Hf5Nb3In4 in Cm was studied in GGA-PBEsol (remark: doubtful: it relaxed to a cell whose proportions differ from the given one's by over 8%), where its energy of formation equals -0.11 eV/atom.
A Be-for-Bi substitution in Bi2O2Se in I4/mmm (1 in 10) was studied in r²SCAN (remark: doubtful: the moment doesn't fit the electron count, so bands are partly filled on this k-mesh), where its calculated widest gap near the Fermi level equals 1.155 eV and its calculated gap between filled and empty levels equals 0.000 eV.
A Ti-for-Zr substitution (next to 6 Al, 7 Au and 1 Ni) in Zr2NiAu3Al2 in P3m1 (25% Ti) was studied in HSE, where its density of states within about 0.4 eV of the Fermi level equals 0.369 states/eV per atom.
The (11-20) surface of MnCu3Al6 in P3m1 (4.1 Å film) was studied in MACE-MPA-0 (machine-learned potential), where its surface energy equals 1.16 J/m2.
Within r²SCAN, K2Pd2CoS4 in Fmmm is found to have a lattice constant a of 6.257 Å, a lattice constant b of 9.994 Å, a lattice constant c of 13.18 Å, a density of 3.855 g/cm³, a mean distance to the nearest neighbour of 2.507 Å and a shortest distance between two atoms of 2.214 Å.
CrIrCo2 in Cmcm was studied in GGA-PBEsol, where its lattice constant a equals 5.101 Å, its lattice constant b equals 8.775 Å, its lattice constant c equals 4.016 Å, its density equals 13.38 g/cm³, its mean distance to the nearest neighbour equals 2.461 Å and its shortest distance between two atoms equals 2.442 Å.
The (100) surface of MgZn2Se3 in I-4m2 (8.1 Å film) was studied in GGA-PBEsol, where its ionization energy equals 5.90 eV.
TaTi4C5(001) surface in I4/m (4.3 Å film) was studied in GGA-PBEsol, where its work function equals 3.77 eV.
A neutral missing Ti atom in ZrTi2N in Cmmm (36-atom cell) was studied in r²SCAN+rVV10, where its density of states within about 0.4 eV of the Fermi level equals 0.672 states/eV per atom.
Within HSE, GaAl3BAs5(11-20) surface in R3m (7.8 Å film) is found to have a surface energy of 0.63 J/m2.
Within GGA-PBEsol, HfZr2PdNiCuAl3 in Pm is found to have a volume of 16.3 Å³/atom.
A neutral S vacancy (site 2 of 3) in Hf2Zr2S3Se5 in P1 (48-atom cell, from the pure elements) was studied in r²SCAN+D3(BJ), where its defect formation energy equals 3.97 eV.
Within HSE, the (010) surface of Mo2C in Pnnm (5.2 Å film) is found to have a density of states within about 0.2 eV of the Fermi level of 0.639 states/eV per atom.
alpha-Cu3V2O8(001) surface (12.1 Å film) was studied in r²SCAN, where its net moment equals 0.23 μB/atom.
Within GGA-PBEsol, MgScNiCu(110) surface in F-43m (4.4 Å film) is found to have a work function of 3.41 eV.
Pd8InSn2 in Immm was studied in PET-OMat-S (machine-learned potential), where its bulk modulus equals 131 GPa.
Within rev-vdW-DF2, a Se-for-Te substitution (site 2 of 2) in PdTe2 in Pnma (1 in 16) is found to have a density of states within about 0.4 eV of the Fermi level of 0.456 states/eV per atom.
A neutral Mg-on-Pd antisite in Mg4PdAg2 in R-3m (28-atom cell, from the pure elements) was studied in HSE (remark: doubtful: it includes the strain energy of another functional's geometry), where its defect formation energy equals 1.86 eV.
Ti substituting for Sc (site 2 of 3) in Sc5Ir6Sn in C2/m (1 in 10) was studied in r²SCAN, where its lattice constant a equals 8.092 Å, its lattice constant b equals 13.22 Å, its lattice constant c equals 4.410 Å, its mean distance from the doped site to its 14 nearest neighbours equals 2.933 Å and its change in volume per atom equals -0.717 %.
Within optB86b-vdW, a neutral missing Ir atom in SrIr2B2 in Fddd (30-atom cell) is found to have a density of states within about 0.4 eV of the Fermi level of 0.249 states/eV per atom.
Within HISS+SOC, Y3CoTe in P21/m is found to have a calculated band gap of 0.00 eV.
IrPdCuGa in F-43m was studied in r²SCAN, where its density of states within about 0.4 eV of the Fermi level equals 0.397 states/eV per atom.
Ir substituting for Ru in Ti4RuAlN2 in P-6m2 (1 in 4) was studied in r²SCAN, where its substitution energy equals -0.80 eV.
A neutral missing C atom in Sc4GeCBi in P21/m (28-atom cell, from the pure elements) was studied in HSE (remark: doubtful: it includes the strain energy of another functional's geometry), where its defect formation energy equals 2.24 eV.